Calculated properties

At the r2SCAN+rVV10 level, the etch step (*O)3Si(OSi(CH3)3) + H2O(g) → (*O)2Si(OH)(OSi(CH3)3) + *OH (H2O breaking the Si-O back bond) on a-SiO2 with 2.1 OSiMe3/nm² and 2.1 OH/nm² (initial coordination shell of the reacting Si: 4 O at 1.59, 1.61, 1.65 and 1.65 Å, scissile bond 1.65 Å, supercell area 1.45 nm²) (remark: not checked against measurements; one patch of a glass that a learned potential made; one site of one small amorphous model) shows an adsorption energy before reaction (negative if bound) of -0.37 eV, a reaction energy (from the separated reactants to the product) of -1.14 eV and a reaction energy (from the separated reactants to the product, at the best site found) of -1.44 eV.